Computed values

Crystal, Space group, Case, Functional, Remark, Result
rupture of the silicon–oxygen bond of the low-k organosilicate model compound Si(OSiH3)2(CH3)-OSiH3 by the combined action of HF and H3O⁺ in an aqueous medium, -, associative route in 1 M pre-associated etchant with 3 extra explicit solvent waters, ωB97M-V/SMD//B3LYP-D4, this method missed its lab check, "electronic energy of the entrance-channel complex relative to the separated-reactant asymptote -31.6 kJ/mol; relative electronic energy of TS1 (Si–F formation and 2 H transfers, separated reactants taken as zero) 4.9 kJ/mol; electronic energy of INT1 (adduct) relative to the isolated reactants 0.4 kJ/mol; ΔE_elec of the H-transfer transition state TS2 vs. separated reactants 1.1 kJ/mol; electronic energy of the second reaction intermediate (adduct) measured from the reactants at infinite separation -20.6 kJ/mol; electronic energy of the third transition state (Si–O bond breaking) with respect to the separated reactants -19.3 kJ/mol"
the gas-phase oxidative addition RhCl3 + GeH4 → RhH(GeH3)Cl3, -, -, PBE0-D3(BJ)//ωB97X-D3(BJ), "the same calculation in ωB97M-V missed its lab check on activation energies; a ground state's spin is unsure; part of the path wasn't followed, so the barrier may be higher", "ΔH‡ (298 K, singlet, vs. separated reactants) -44.4 kJ/mol"
α-quartz SiO2(0001) with 9.7 geminal silanols per nm², -, "C atom (in C3H9Si; bonded to 3 H and Si; one of 3 alike) of the adsorbed product of the step O-H* + SiMe3(NMe2) → O-SiMe3* + HNMe2, coverage 0.70 per nm²", PBEsol ΔSCF on r2SCAN+rVV10 geometries, not checked against measurements; the product may have lower forms, C 1s binding energy shift vs. C bound to 3 H and Si in gas-phase DMATMS -0.09 eV
"loss of one Cl atom from adsorbed RhCl(CO)2 to the Rh(111) surface, leaving Rh(CO)2* and Cl*, at an aluminum precoverage of 11.9 atoms per nm²", -, cell cross-section 1.01 nm^2, RPBE//rev-vdW-DF2, a bond is so stretched that an adsorbate may be little more than its pieces; an adsorbed state may be short-lived; it may split as it lands; the search may have missed a lower arrangement of the layer, "intrinsic activation energy of the surface step, from the adsorbed reactant 0.00 eV"
Ir substituting for one Ru atom at a depth of 4.6 Å in Ru(10-10), -, -, rev-vdW-DF2, this method missed its lab check on pure metals, reaction energy ΔE for host + Ir(s) → Ir-substituted host + Ru(s) -0.24 eV
orthorhombic Hf0.5Zr0.5O2(100)/amorphous SiO2 stack, -, Si atom (bonded to 4 O at 1.57 to 1.65 Å; 3.5 Å from the defect's centre; 0.9 Å into the amorphous SiO2 from the interface) at an O vacancy with 2 Al in place of Hf and Zr beside it (charge 0; 1.1 Å into the orthorhombic Hf0.5Zr0.5O2 from the interface) in a stack, PBEsol ΔSCF on HSE06 geometries, atoms' shifts narrowly missed their lab check; one small model of the interface; the alloy is an ordered stand-in; the frozen core made Si's shifts 12% too large in test molecules, Si 2p binding energy shift relative to the average inside the defect-free amorphous SiO2 0.09 eV; initial-state Si 2p CLS vs. the mean line of the defect-free a-SiO2 interior 0.47 eV; core-hole screening part of the silicon 2p XPS peak shift from the mean position inside the defect-free amorphous SiO2 layer -0.38 eV
"Si(CH3)(OH)2–OSiH3 + H3O⁺(aq) (Si–O acid hydrolysis, low-k OSG cluster model)", -, "1 extra explicit H2O, etchant concentration 1 mol/L, stepwise via adduct", r2SCAN-D4/SMD//B3LYP-D4, this method missed its lab check; with so few waters the barrier may be far off, Gibbs free energy barrier at 25 °C (largest rise from the reactants or any preceding minimum) 84.5 kJ/mol; log10 of the Eyring rate constant per bond (s⁻¹) at 25 °C and 1 M etchant -2.0
"Ta-substituted In2O3 (Ia-3, 1.56% of In atoms replaced, dopant density 4.8×10²⁰ cm⁻³)", -, "r2SCAN cell dimensions of the dopant-free crystal, periodic neutral dopants on 6-coordinate sites with O ligands, local point group 2, spin-orbit effects excluded", LAK on r2SCAN geometries, "not checked against measurements; another form is close in energy, and other methods may prefer it", ratio of free-electron concentration to dopant concentration 2
V_As near the Al2O3/In0.5Ga0.5As(110) interface, -, "distance into In0.5Ga0.5As from interface 1 of 3.1 Å, interface 1 being the upper (110) face of In0.5Ga0.5As against Al2O3, neighbours 2 Ga + 2 In", DFT-r2SCAN, one site in one model; shallow levels aren't counted; includes a wider rearrangement of the stack, thermodynamically stable charge state for E_F at the In0.5Ga0.5As valence band maximum 1 e; stable charge state at the CBM of In0.5Ga0.5As 0.00 e
the aqueous cleavage of the B-N bond of B(NH2)2-NHB(NH2)2 (a cluster model of boron nitride) by water (helped by H3PO4), -, "3 further explicit waters, etchant at 1 mol/L, associative path", ωB97M-V/SMD//B3LYP-D4, this method missed its lab check, electronic energy of INT3 (adduct) relative to the separated reactants -143.0 kJ/mol; fourth transition-state electronic energy relative to separated reactants (3×H transfer) -63.5 kJ/mol; electronic energy change from the separate reactants to the fourth intermediate (adduct) -121.7 kJ/mol; TS5 electronic energy for the B–N scission step referenced to the reactants at infinite separation -74.6 kJ/mol; electronic energy change from the isolated reactants to the product complex -164.5 kJ/mol
amorphous In-Ga-Zn oxide (In:Ga:Zn = 3:2:1), -, "H atom (neighbours Ga at 1.60 Å (which has 3 O), Zn at 1.62 Å (3 O); nearest O at 2.53 and 2.55 Å) at an O vacancy holding one H (charge +1; as H on metal; the missing O was bonded to 1 In, 1 Ga and 2 Zn; nearest metals Ga at 1.9 Å, Zn at 2.3 Å, In at 2.5 Å, Zn at 2.6 Å and Ga at 3.2 Å)", LAK on r2SCAN geometries, "such values missed their lab check, which had only other elements; a learned potential made the glass; includes a lasting rearrangement of the glass", ²H quadrupole coupling C_Q (eQV_zz/h) 0.093 MHz; quadrupole asymmetry parameter η 0.42
Si2CN4, "Aea2, no. 41", Ca substituting for Si (CaSi), DD-RSH-CAM, -, "E_ZPL (electron capture, initial charge -1) 4.79 eV; lattice relaxation energy for electron capture by the -1 charge state 1.29 eV; ⟨ħω⟩ (e⁻ capture, initial q = -1) 97 meV; classical CC-diagram barrier to nonradiative electron trapping by a defect of charge -1 2.35 eV; luminescence peak if a centre of charge -1 captures an electron radiatively 3.49 eV; full width at half maximum of the emission band at 300 K for electron capture at charge -1 0.85 eV"
monoclinic HfO2, P21/c, "W on Hf's site next to a vacancy of O, on the O site with 3 Hf neighbours at a mean 2.08 Å, net spin 3 μB at charge -1 and 2 μB at charge -2", HISS, "the spin is unsure; the carrier changes its orbital on the way; from an extrapolated curve; such barriers missed their lab check, and real ones can be far lower", "ΔE_b for electron capture, q = -1 (classical, from potential energy curves along the configuration coordinate) 0.01 eV"
reaction Ir(EtCp)(chd)* + H* → Ir(chd)* + EtCpH* on Ir(211), -, "EtCpH: 1-ethylcyclopentadiene, chd: 1,3-cyclohexadiene", optB88-vdW//rev-vdW-DF2, "this method puts whole depositions too far uphill; an adsorbate's ring lies on the surface, and has nearly left its metal", reaction energy for separately adsorbed reactants and products -1.17 eV
GaF3(01-12) at its fivefold site, -, "reaction Ga* + NMe3(g) → Ga(NMe3)* at a top Ga atom (originally bonded to 5 F), 2.01 nm^2 surface supercell", ωB97M-V//r2SCAN+rVV10, not checked against measurements, energy change on ligand uptake -2.07 eV
bilayer of α-In2Se3-type In2S3 (fourfold side down) on α-In2Se3-type In2S3 (fourfold side up) midway between AcBbA BcCaB and AcBbA CaAbC stacking, -, "P_⊥ = 8 GPa, sites bottom → top, anions uppercase", DFT (LDA), "not checked against measurements; a layer's own planes slip at some shifts, so it may keep its form only by symmetry", energy (enthalpy) relative to AcBbA BcCaB stacking 97.60 meV per unit cell; interlayer distance between facing atomic planes 2.365 Å
AlN, -, "Zr substituting for Al neighboring C substituting for N (ZrAl–CN), charge +1, spin 1/2, about C3v symmetry, nucleus: Al with 3 N at 1.87 to 1.89 Å and 1 C at 1.97 Å, 1.97 Å from the atom with the most spin, mean of 3 alike", DFT-HSE06, -, aluminum-27 nuclear quadrupole coupling eQV_zz/h 2.81 MHz; η 0.42; integrated spin magnetization in the atom's Voronoi volume 0.006 electrons; l = 0 projected spin population in the atom's PAW sphere -0.003 electrons; l = 1 component of the spin population in the atom's PAW sphere -0.002 electrons; integrated d spin density inside the atomic PAW sphere 0.005 electrons
non-crystalline In-Ga oxide of metal composition In:Ga = 1:5, -, "O atom (bonded to 3 Ga; 2.78 Å from the defect) at an O vacancy (charge +2; the missing O was bonded to 3 Ga; nearest metals Ga at 1.8 Å, Ga at 2.3 Å, Ga at 2.4 Å, Ga at 2.5 Å and In at 3.5 Å)", HSE06 on r2SCAN geometries, such values missed their lab check; a learned potential made the glass, C_Q(¹⁷O) 4.46 MHz
near-interface V_Ga at Al2SiO5/GaN(0001), -, "0.8 Å into the GaN from interface 1, the Ga face, (0001), of GaN against Al2SiO5, at a site bonded to 3 N + 1 O, Fermi level at the VBM of GaN, against α-Ga", DFT-r2SCAN, one site in one model; not checked against measurements, defect formation energy in charge state +1 6.83 eV; defect formation energy in charge state -1 8.06 eV; defect formation energy in charge state -2 9.47 eV; defect formation energy in charge state -3 11.54 eV
the reaction CH3CH2OH* → CH3CH2O* + H* on Mo(110) precovered with 1.8 CH2CHCHCH2 per nm², -, 1.12 nm² cell, harmonic transition-state theory on r2SCAN+rVV10//rev-vdW-DF2, the same calculation in rev-vdW-DF2 missed its lab check on clean surfaces' barriers; the layer has a lower arrangement that the search missed; any barrier to entering the layer is left out, "log10 of the reactive uptake coefficient at 300 °C, excluding site blocking by the layer 0.0"
"bare Si(100), with buckled dimers (p(2×2))", -, "one impact of a neutral 50 eV Kr atom, incident along the normal, on a line that passes 1.79 Å from Si at the top and 0.84 Å from Si 1.4 Å below the top, slab at 0 K", r2SCAN molecular dynamics, "not checked against measurements; a longer run might end differently; not converged with the k-mesh; one trajectory, not a mean", "post-relaxation number of broken bonds between the remaining slab atoms 18; number of new bonds in the slab between the atoms that remain, after relaxing 25"
Cl on O's site in amorphous InGaZnO4, -, -, DFT-HSE06, a learned potential made the glass; not checked against measurements, "width (standard deviation) of the distribution over sites of V_O filling energies (from half a molecule of Cl2, charge going from 0 to +1, E_F = E_CBM) 0.65 eV"
"amorphous multicomponent oxide with In, Ga and Zn cations in a mole ratio of 1:3:6", -, "O atom (bonded to 1 Ga and 3 Zn; 2.76 Å from the defect) at an O vacancy holding one H (charge -1; as H on metal; the missing O was bonded to 1 In, 1 Ga and 2 Zn; nearest metals Zn at 1.6 Å, Zn at 1.8 Å, Ga at 2.2 Å, In at 2.3 Å and Zn at 2.6 Å)", LAK on r2SCAN geometries, "such values missed their lab check; a learned potential made the glass; it may ionize in a larger cell; metals trap two of the electrons, and in HSE06 such forms are almost never as stable as charge +1", C_Q(¹⁷O) -3.08 MHz
non-crystalline In-Zn oxide of metal composition In:Zn = 1:3, -, "H atom (of a hydroxyl; nearest O at 1.019 and 1.56 Å; its O has Zn at 2.06 Å (which has 4 O), In at 2.16 Å (5 O), In at 2.30 Å (6 O)) at interstitial H (charge +1; as a hydroxyl; nearest metals Zn at 2.3 Å, Zn at 2.4 Å, In at 2.6 Å, In at 2.8 Å and In at 2.9 Å)", DFT-r2SCAN, "such values missed their lab check, which had only other elements; a learned potential made the glass", ²H quadrupole coupling C_Q (eQV_zz/h) 0.151 MHz; quadrupole asymmetry parameter η 0.08